Calculated properties

| Crystal | Space group | System | Functional | Remark | Result |
|---|---|---|---|---|---|
| lanthanum titanium trioxide (LaTiO3) | Imma | fixed LaGaO3 cell | r2SCAN | - | elastic Debye temperature θ_D 300.7 K |
| Cr-Ga compound CrGa | Pm-3m | - | PBEsol | - | density 7.408 g/cm³; average nearest-neighbour interatomic distance 2.607 angstrom; unit-cell edge length a 3.010 angstrom; mean distance between the gallium site and the 8 closest atoms 2.607 angstrom |
| V-Mn-Ir compound VMnIr2 | P4/mmm | - | PBEsol | doubtful | density of states N(E) averaged over approximately E_F ± 0.2 eV 0.794 states/eV per atom; avg. Fermi velocity v_F 4.303 10⁵ m/s; spin polarization near the Fermi level -34.72 %; Hill-averaged shear modulus G_H 172.4 GPa; Young's modulus E in the Hill approximation 431.7 GPa; elastic tensor component C11 442.0 GPa |
| yttrium copper nickel germanide YCuNiGe2 | I-4m2 | - | HSE06 | doubtful: it includes the strain energy of another functional's geometry | formation energy from the elements -0.66 eV/atom |